When wurtzite Al0.67Sc0.33N doped with Ti (12.5% of cation sites), charge-compensated by cation vacancies (4.17% of cation sites) (cell and ions relaxed to zero stress, single Al24Sc16Ti6N48 SQS cell) is calculated with r2SCAN+rVV10, the mean Born effective charge of N (perpendicular to c) is -2.87 e and the mean Born effective charge of N (along c) is -3.13 e. When Li and Hf co-doped wurtzite GaN (12.5% and 25% of cation sites, respectively) (cell and ions relaxed to zero stress, single Ga30Hf12Li6N48 SQS cell) is calculated with r2SCAN+rVV10, the mean Born effective charge of N (perpendicular to c) is -2.72 e and the mean Born effective charge of N (along c) is -2.98 e. When Mg and Zr co-doped wurtzite AlN (8.33% and 8.33% of cation sites, respectively) ((0001) epitaxial film, -3% biaxial strain, alloy modeled by one Al40Mg4Zr4N48 SQS) is calculated with r2SCAN+rVV10, the mean Born effective charge of N (perpendicular to c) is -2.61 e and the mean Born effective charge of N (along c) is -2.76 e. When Zn and Ti co-doped wurtzite GaN (8.33% and 8.33% of cation sites, respectively) ((0001) epitaxial film, -2% biaxial strain, alloy modeled by one Ga40Zn4Ti4N48 SQS) is calculated with r2SCAN+rVV10, the mean Born effective charge of N (perpendicular to c) is -2.66 e and the mean Born effective charge of N (along c) is -2.85 e. When wurtzite GaN with Zn on 16.7% of the cation sites and Hf on 16.7% of the cation sites ((0001) film at 0% biaxial strain, one quasi-random Ga32Zn8Hf8N48 cell) is calculated with r2SCAN+rVV10, the mean Born effective charge of N (perpendicular to c) is -2.72 e and the mean Born effective charge of N (along c) is -2.90 e. When In-doped wurtzite Ga0.75Sc0.25N with In on 16.7% of cation sites (cell and ions relaxed to zero stress, single Ga28Sc12In8N48 SQS cell) is calculated with r2SCAN+rVV10, the mean Born effective charge of N (perpendicular to c) is -2.80 e and the mean Born effective charge of N (along c) is -2.95 e. When Ca and Hf co-doped wurtzite GaN (25% and 25% of cation sites, respectively) (cell and ions relaxed to zero stress, single Ga24Ca12Hf12N48 SQS cell) is calculated with r2SCAN+rVV10, the mean Born effective charge of N (perpendicular to c) is -2.80 e and the mean Born effective charge of N (along c) is -2.94 e. When B-doped wurtzite Al0.67Sc0.33N with B on 16.7% of cation sites ((0001) epitaxial film, -3% biaxial strain, alloy modeled by one Al24Sc16B8N48 SQS) is calculated with r2SCAN+rVV10, the mean Born effective charge of N (perpendicular to c) is -2.81 e and the mean Born effective charge of N (along c) is -2.83 e. We ran r2SCAN+rVV10 on Sr and Ti co-doped wurtzite GaN (8.33% and 8.33% of cation sites, respectively) (cell and ions relaxed to zero stress, single Ga40Sr4Ti4N48 SQS cell) and found that its mean Born effective charge of N (perpendicular to c) is -2.74 e and its mean Born effective charge of N (along c) is -2.90 e. We ran r2SCAN+rVV10 on In-doped wurtzite Al0.67Sc0.33N with In on 8.33% of cation sites (cell and ions relaxed to zero stress, single Al28Sc16In4N48 SQS cell) and found that its mean Born effective charge of N (perpendicular to c) is -2.77 e and its mean Born effective charge of N (along c) is -2.94 e. When wurtzite AlN with Be on 16.7% of the cation sites and Sn on 16.7% of the cation sites (stress-free, one quasi-random Al32Be8Sn8N48 cell) is calculated with r2SCAN+rVV10, the mean Born effective charge of N (perpendicular to c) is -2.54 e and the mean Born effective charge of N (along c) is -2.71 e. When Zn and Ge co-doped wurtzite GaN (4.17% and 4.17% of cation sites, respectively) (cell and ions relaxed to zero stress, single Ga44Zn2Ge2N48 SQS cell) is calculated with r2SCAN+rVV10, the mean Born effective charge of N (perpendicular to c) is -2.63 e and the mean Born effective charge of N (along c) is -2.76 e. We ran r2SCAN+rVV10 on wurtzite AlN with Ca on 16.7% of the cation sites and Si on 16.7% of the cation sites ((0001) film at -2% biaxial strain, one quasi-random Al32Ca8Si8N48 cell) and found that its mean Born effective charge of N (perpendicular to c) is -2.60 e and its mean Born effective charge of N (along c) is -2.70 e. We ran r2SCAN+rVV10 on B and Lu co-doped wurtzite AlN (8.33% and 8.33% of cation sites, respectively) (cell and ions relaxed to zero stress, single Al40B4Lu4N48 SQS cell) and found that its mean Born effective charge of N (perpendicular to c) is -2.58 e and its mean Born effective charge of N (along c) is -2.73 e. When Mg and W co-doped wurtzite GaN (6.25% and 2.08% of cation sites, respectively) (cell and ions relaxed to zero stress, single Ga44Mg3WN48 SQS cell) is calculated with r2SCAN+rVV10, the mean Born effective charge of N (perpendicular to c) is -2.62 e and the mean Born effective charge of N (along c) is -2.77 e. When Ga and Lu co-doped wurtzite AlN (16.7% and 16.7% of cation sites, respectively) (cell and ions relaxed to zero stress, single Al32Ga8Lu8N48 SQS cell) is calculated with r2SCAN+rVV10, the mean Born effective charge of N (perpendicular to c) is -2.64 e and the mean Born effective charge of N (along c) is -2.79 e.